Q: What does DFT-PBEsol give for a HfNiAuAl(10-10) slab (#164) (11.0 Å thick layer)?
A: The density of states within about 0.2 eV of the Fermi level is 0.625 states/eV per atom.

Task: estimate the DFT-HSE06 result for CaZn4Al2 (#139).
Answer: density of states within about 0.2 eV of the Fermi level 0.349 states/eV per atom

Q: What does DFT (LDA) give for Se substituting for C in Zr3AlC2 MAX phase (P63/mmc) (1 in 12)?
A: The density of states within about 0.4 eV of the Fermi level is 0.333 states/eV per atom.

Task: estimate the DFT-r2SCAN result for Ge substituting for In (site 2 of 3) in ZnIn3AsSe4 (#1) (1/12 substitution).
Answer: lattice constant a 5.854 Å, lattice constant b 7.157 Å, lattice constant c 7.186 Å, mean distance from the doped site to its 4 nearest neighbours 2.557 Å and change in volume per atom -0.538 %